Computed values

| formula | theory | remark | result |
|---|---|---|---|
| gas-phase reaction TaCl4(OCH2CF3) → TaCl4 + OCH2CF3 | ωB97M-V//PBE0-D3(BJ) | not checked against measurements; unsure, as CCSD(T) disagrees | bond dissociation energy at 298 K (as an enthalpy) 371.6 kJ/mol; ΔGr at 298 K and 1 bar 314 kJ/mol; ΔGr at 500 K and 1 bar 273 kJ/mol; ΔGr at 700 K and 1 bar 232 kJ/mol |
| gas-phase reaction Hf(nBu)Cl3 → HfCl3 + nBu | ωB97M(2)//PBE0-D3(BJ) | not checked against measurements | bond dissociation energy at 298 K (as an enthalpy) 312.0 kJ/mol |